Simulation summary

r²SCAN predicts that an O atom (bonded to 2 In, 1 Ga and 1 Zn; 2.86 Å from the defect) at interstitial H (charge -1; as a hydroxyl; nearest metals Ga at 2.3 Å, Zn at 2.4 Å, In at 2.7 Å, Zn at 2.8 Å and In at 2.9 Å) in amorphous In-Ga-Zn-O (In:Ga:Zn = 5:1:3) (remark: not checked against measurements; a learned potential made the glass; it may ionize in a larger cell; metals trap two of the electrons, and in HSE06 such forms are almost never as stable as charge +1; includes a lasting rearrangement of the glass; without the cell's charged background, about 0.2 eV higher per unit of positive charge; with the core hole its sign may differ) has an initial-state ΔBE(O 1s) vs. the O mean in the defect-free film of -0.24 eV and an initial-state O 1s core-level binding energy shift relative to the same atom in the defect-free structure of -0.27 eV.